We ran PBE on beta-Si3N4 (space group P63/m) (started as P63) and found that its energy relative to the P31c phase is -0.02 meV/atom.

We ran r2SCAN+D3(BJ) on tin nitride (space group I-43d) (remark: doubtful: it includes the strain energy of another functional's geometry) and found that its energy relative to the P31c phase is -2.23 meV/atom.

When phenacite-type germanium nitride (P63 starting geometry) is calculated with LDA, the energy relative to the P31c phase is 0.81 meV/atom.